RPBE on rescaled rev-vdW-DF2 geometries predicts that Si_Co antisite 0.9 Å below the Co/Si-terminated CoSi(100) surface (relaxed Si position: off-site) (remark: the same calculation in rev-vdW-DF2 missed its lab check on pure metals; the clean slab may be magnetic) has a substitution energy of Si for Co relative to solid Si and ferromagnetic bulk Co of 0.97 eV.
r2SCAN+rVV10 on rescaled rev-vdW-DF2 geometries gives B in place of one Ti atom in the top plane of the Si/Ti-terminated C54-TiSi2(131) surface (axes a < b < c, B relaxes off the site) (remark: the same calculation in rev-vdW-DF2 missed its lab check on pure metals; metastable, as the impurity lies lower away from the site) a substitutional incorporation energy (B source: gaseous BH₃ minus 3/2 H₂, Ti sink: crystalline Ti) of 1.67 eV.
r2SCAN+rVV10 on rescaled rev-vdW-DF2 geometries gives Mo in place of one Rh atom 0.7 Å below the stepped Rh(211) surface (remark: the same calculation in rev-vdW-DF2 missed its lab check on pure metals; the slab may have a lower magnetic state) an energy to replace one rhodium atom with molybdenum using the elemental solids as reservoirs of -0.76 eV and a segregation energy relative to the equivalent site 4.5 Å below the surface (negative if this site is favored) of 0.08 eV.
BEEF-vdW on rescaled rev-vdW-DF2 geometries predicts that one Al atom filling a single W vacancy 5.1 Å beneath the Si-terminated (112) facet of tetragonal-phase WSi₂ (remark: the same calculation in rev-vdW-DF2 missed its lab check on pure metals) has an energy to replace one tungsten atom with aluminum using the elemental solids as reservoirs of 2.25 eV.
rev-vdW-DF2 gives Cl in place of one Si atom 4.2 Å below the Si-terminated MnP-type RhSi(011) surface (axes b < a < c) (remark: this method missed its lab check on pure metals) a Cl_Si defect formation energy with chemical potentials fixed by gas-phase HCl minus ½ H₂ for Cl and the elemental solid for Si of 3.34 eV.
r2SCAN+rVV10 on rescaled rev-vdW-DF2 geometries predicts that the NiAl(110) slab with one Hf atom substituted at the Al site 2.1 Å below its Al/Ni-terminated surface (remark: the same calculation in rev-vdW-DF2 missed its lab check on pure metals) has an energy to replace one aluminum atom with hafnium using the elemental solids as reservoirs of 0.65 eV and a segregation energy relative to the equivalent site 4.2 Å below the surface (negative if this site is favored) of -0.25 eV.
RPBE on rescaled rev-vdW-DF2 geometries gives Hf in place of one Ni atom 0.7 Å below the Si-terminated NiSi2(111) surface (remark: the same calculation in rev-vdW-DF2 missed its lab check on pure metals) a substitution energy of Hf for Ni relative to solid Hf and ferromagnetic bulk Ni of 1.29 eV.
RPBE on rescaled rev-vdW-DF2 geometries predicts that one nitrogen atom incorporated substitutionally on the silicon sublattice of tetragonal MoSi₂ at 4.5 Å below the Mo/Si-terminated (110) surface (relaxed N position: off-site) (remark: the same calculation in rev-vdW-DF2 missed its lab check on pure metals) has a substitutional incorporation energy (N source: gaseous NH₃ minus 3/2 H₂, Si sink: crystalline Si) of 4.36 eV.